Simulation summary

- C40H28MnN2O6 (space group P-1, triclinic): HSE06 computed minimum direct band gap 2.11 eV
- F13 Sb2 (space group P-1, triclinic), 121Sb nuclear gamma resonance (NGR) spectrum: r2SCAN+rVV10 Sb isomer shift δ (vs. InSb) 9.68 mm/s, Sb Mössbauer quadrupole coupling constant e²qQ -4.59 mm/s, V_zz at the Sb nucleus 10.5 ×10²¹ V/m², electric field gradient asymmetry η at the antimony nucleus 0.19
- La2PtP2 (space group P63/mmc): r²SCAN elastic constant C11 161 GPa, elastic constant C12 81.1 GPa, elastic constant C13 70.9 GPa, elastic constant C33 144 GPa, elastic constant C44 52.3 GPa
- Cl6 Cs2 Pu1 Sr1 (space group Pmmn, orthorhombic): r2SCAN+U magnitude of the Pu spin magnetic moment with spin-orbit coupling 5.30 μB, total spin mag. moment incl. SO coupling 5.87 μB per formula unit
- Fe9 La1 V2 (space group R-3m, rhombohedral): r²SCAN maximum ρλ over the transport axes 21.8 ×10⁻¹⁶ Ω m², transport spin polarization 59 %
- As4 Ca3 Pt2 Zn2 (space group P-3m1, trigonal): r²SCAN closest Pt–As contact distance 2.42 Å, closest Zn–As contact distance 2.53 Å, closest Ca–As contact distance 3.03 Å, closest Ca–Pt contact distance 3.19 Å
- PbMnVCl6 (space group P-31c): HSE06 computed bandgap energy 3.42 eV
- A15 Nb3Si: r²SCAN plasma frequency ω_p 3.94 eV, r.m.s. Fermi speed 2.84 ×10⁵ m/s, bulk resistivity × electron mean free path 9.52 ×10⁻¹⁶ Ω m²
- Mg8 Pd1 Zn3 (space group P2, monoclinic): r²SCAN Pd 4d orbital occupancy per atom 9.7, mean energy of the filled palladium 4d states measured from the Fermi level -3.59 eV, Zn 3d orbital occupancy per atom 10, mean energy of the filled zinc 3d states measured from the Fermi level -7.76 eV
- Fe1 Ga2 Ge1 O6 (space group C2/c, monoclinic): r2SCAN+U shifted to the HSE06 gap computed absorption onset energy minus bandgap 2.10 eV, energy at which direct absorption first reaches 10 per micrometre 4.62 eV, direct contribution to the absorption coefficient at 589 nm 0.037 per μm, ideal solar cell efficiency for a 0.5 μm thick absorber with direct absorption only 1.9 %
- Th6Mn23-type Zr6Fe23 (space group Fm-3m, cubic): r²SCAN density of states at the Fermi energy 0.58 per eV per atom
- TiTa5Ru6 (space group Immm): r²SCAN unscreened Drude plasma energy 3.91 eV, smallest eigenvalue of the unscreened plasma frequency tensor 3.50 eV, lowest plasmon energy 11.38 eV, α_s (opaque sample) 41 %, daylight transmission at 10 nm thickness 16 %, width of the hyperbolic frequency range 0.00 eV